When the initial uptake of tetrakis(dimethylamido)hafnium after the inhibitor thiophene (100 Pa; a full layer wherever it stays) on bare W(110) vs. amorphous Si3N4, NH2 and NH densities 4.3 and 4.3 nm⁻² (at 10 Pa precursor) is calculated with transition-state theory on rev-vdW-DF2//r²SCAN+rVV10 (no better than guessing on published processes) (remark: this method missed its lab check on sticking probabilities; first steps on ideal surfaces, not a film's selectivity; one patch of a glass that a learned potential made; the slab has a lower form; this approach missed its lab check on selectivity; uptake on W(110) is rough), the base-10 logarithm of the uptake rate on W(110) relative to Si3N4 at 150 °C is -8.4, the base-10 logarithm of the uptake rate on W(110) relative to Si3N4 at 250 °C is -6.8 and the base-10 logarithm of the uptake rate on W(110) relative to Si3N4 at 350 °C is -5.7.